tetragonal yttrium oxide bromide (YOBr) (space group P4/nmm); derived from G0W0 with the Bethe-Salpeter equation (from r2SCAN); calculated absolute difference between the optical band gap and 5.2 eV: 1.13 eV